{"formula": "triclinic silver palladium tin fluoride (Ag2PdSnF8)", "sg": "P-1", "case": "(110) slab, 3.7 Å film", "xc": "vdW-DF-cx", "calculated smallest valence-to-conduction band gap at the same k-point [eV]": 1.040}
{"formula": "MgHgS2", "sg": "Pna21", "xc": "TM", "calculated smallest valence-to-conduction band gap at the same k-point [eV]": 1.534}
{"formula": "Al4P3As", "sg": "P3m1", "xc": "r2SCAN meta-GGA", "calculated smallest valence-to-conduction band gap at the same k-point [eV]": 2.538}
{"formula": "monoclinic silver tin arsenide (AgSn2As3)", "sg": "Cc", "case": "(010) slab, 12.8 Å film", "xc": "HISS", "calculated smallest valence-to-conduction band gap at the same k-point [eV]": 0.567}
{"formula": "orthorhombic Pb2CdSSe2", "sg": "Imm2", "case": "(010) slab, 8.9 Å film", "xc": "DFT (PBEsol)", "calculated smallest valence-to-conduction band gap at the same k-point [eV]": 0.742}
{"formula": "monoclinic Cu2CdGeSSe3", "sg": "Cm", "case": "(010) slab, 8.0 Å film", "xc": "AM05", "calculated smallest valence-to-conduction band gap at the same k-point [eV]": 1.054}
{"formula": "monoclinic strontium scandium bismuth oxide (Sr2ScBiO6)", "sg": "P2_1/c", "xc": "HSE06 hybrid DFT", "calculated smallest valence-to-conduction band gap at the same k-point [eV]": 3.973}
{"formula": "monoclinic In2Ga4Te3S3", "sg": "Cm", "xc": "vdW-DF3-opt1", "calculated smallest valence-to-conduction band gap at the same k-point [eV]": 1.086}
{"formula": "monoclinic strontium osmium oxide (SrOsO3)", "sg": "C2/m", "case": "(001) slab, 8.2 Å film", "xc": "r2SCAN+rVV10", "calculated smallest valence-to-conduction band gap at the same k-point [eV]": 0.175}
{"formula": "orthorhombic AgPS", "sg": "Pnma", "xc": "HSE06 hybrid DFT", "calculated smallest valence-to-conduction band gap at the same k-point [eV]": 0.982}
{"formula": "monoclinic RhClI2", "sg": "C2/m", "xc": "HSE06+D3", "calculated smallest valence-to-conduction band gap at the same k-point [eV]": 2.223, "mh* (harmonic average over directions) [m_0]": 1.184}
{"formula": "tetragonal sodium lithium telluride (NaLiTe)", "sg": "P4/nmm", "xc": "sX-LDA", "calculated smallest valence-to-conduction band gap at the same k-point [eV]": 2.594, "mh* (harmonic average over directions) [m_0]": 0.493}